[ωB97M-V//ωB97X-D3(BJ)] gaseous Zr(SiH3)(OMe)3, name: trimethoxo(silyl)zirconium: energy of the optimised cation relative to the vertically ionised molecule = -0.72 eV
[ωB97M-V//ωB97X-D3(BJ)] gaseous CH2=CF, name: 1-fluorovinyl radical (remark: spin-contaminated): energy of the optimised cation relative to the vertically ionised molecule = -1.71 eV
[ωB97M-V//ωB97X-D3(BJ)] gaseous Zr(MeCp)2(OMe), name: methoxobis(methylcyclopentadienyl)zirconium: energy of the optimised cation relative to the vertically ionised molecule = -0.11 eV
[ωB97M-V//ωB97X-D3(BJ)] gaseous HfCp2(OMe), name: bis(cyclopentadienyl)(methoxo)hafnium: energy of the optimised cation relative to the vertically ionised molecule = -0.10 eV